Simulation summary

crystal	space group	system	theory	remark	result
CsRhTe2	R-3m, No. 166	-	r2SCAN meta-GGA	-	lowest optical phonon at the zone centre (negative if imaginary) 51.56 cm⁻¹; mean lattice thermal conductivity at 300 K 2.142 W/(m K); lattice thermal conductivity across the c axis at 300 K 2.534 W/(m K); lattice thermal conductivity along the c axis at 300 K 1.358 W/(m K); mean lattice thermal conductivity at 300 K with a single isotope of each element 2.150 W/(m K)
Li3AgBr4	I-42m, No. 121	-	GGA-PBEsol	-	calculated smallest direct gap 3.225 eV
BaPt2As	I-42d, No. 122	uniaxial strain ∥ [110]: -3%	HSE06 hybrid DFT	-	volume 28 Å³ per atom
GdScO2	R-3m, No. 166	at 12 GPa	HISS	-	volume 16 Å³ per atom
spinel ZnGa2O4	Fd-3m	-1.5% uniaxial strain along [110]	DFT-LDA	-	calculated band gap 2.5 eV
Sr2HgGe	Fm-3m, No. 225	-	GGA-PBEsol	without LO-TO splitting	top optical phonon 122 cm⁻¹
Pd7Al	Fm-3m, No. 225	at the lattice parameters of Ag7Al	DFT-LDA	-	density of states within about 0.2 eV of the Fermi level 1.603 states/eV per atom
Ti4Cu	I4/mmm, No. 139	-	GGA-PBEsol	-	lowest optical phonon at the zone centre (negative if imaginary) 120.5 cm⁻¹; resistivity from phonons at 300 K (in the basal plane) 75.78 μΩ cm; resistivity from phonons at 300 K (along c) 102.4 μΩ cm; electron-phonon coupling constant λ 0.945; electrons' mean free path at 300 K 2.061 nm
BaZrAs2O8	P-3m1, No. 164	-	HSE06 hybrid DFT	-	density 4.253 g/cm³; mean distance to the nearest neighbour 1.808 Å; lattice constant a 5.500 Å; lattice constant c 7.547 Å; mean distance from the As site to its 4 nearest neighbours 1.675 Å
ZrTiCl4F2	I4/mmm, No. 139	-	SevenNet-l3i5 (machine-learned potential)	-	volume 26 Å³ per atom
Ba2PdCu	Amm2, No. 38	-	r2SCAN meta-GGA	-	calculated band gap 0.0 eV
TaTiMo2Si4	Pm	-	LDA+SOC	doubtful: it includes the strain energy of another functional's geometry	energy of formation -0.5 eV per atom